the aqueous cleavage of the B-O bond of B(OH)2-OSi(OH)3 (a cluster model of borosilicate glass) by OH⁻ (3 further explicit waters, etchant at 1 mol/L, associative path) was studied in ωB97M-V/SMD//B3LYP-D4 (remark: this method missed its lab check), where its Gibbs energy of the reactant complex relative to the separated reactants (25 °C) equals -24.1 kJ/mol, its Gibbs energy of the first transition state relative to the separated reactants (B-O forms and H transfer, 25 °C) equals 16.7 kJ/mol, its Gibbs energy of the intermediate relative to the separated reactants (adduct, 25 °C) equals -32.2 kJ/mol, its Gibbs energy of the second transition state relative to the separated reactants (B-O breaks, 25 °C) equals 12.2 kJ/mol and its Gibbs energy of the product complex relative to the separated reactants (25 °C) equals -28.5 kJ/mol.